formula; space group; theory; result
Ga2SiSe; I-42d, no. 122; G₀W₀@r2SCAN (with r2SCAN's spin-orbit coupling added); "calculated lowest direct G₀W₀ quasiparticle gap including SOC 1.94 eV; calculated direct QP gap minus fundamental QP gap (G_0W_0, SOC included) 0.11 eV"
(0001) MnGeO3 ilmenite surface; -; r2SCAN+rVV10; γ_surf 1.00 J/m²
CuAlGeTe4; I-4; HSE06+D3; magnetization M 0.00 μB/atom
stannite-type CuZn2InSe4; -; r2SCAN meta-GGA; formation energy -0.70 eV/atom